First-principles data

Calculations on a Re_Si center in low quartz (SiO2) (net magnetization 4 μB (q = -1), 3 μB (q = -2), metastable geometry for q = -1) with r²SCAN yield a mass-weighted displacement ΔQ between the charge states (-1/-2) of 10.81 amu^½ Å and a largest displacement of an atom between the charge states (-1/-2) of 1.46 Å.
Calculations on the H_i–O_i pair in InGaZnO4 (P2/m) (cation-ordered structure, total magnetic moment 1 μB for q = +2 and 0 μB for q = +1, metastable configuration at q = +1) with r²SCAN (remark: the pair isn't bound at some charges; one charge would lose its carrier to a band) yield a mass-weighted displacement ΔQ between the charge states (+2/+1) of 3.83 amu^½ Å and a largest displacement of an atom between the charge states (+2/+1) of 1.12 Å.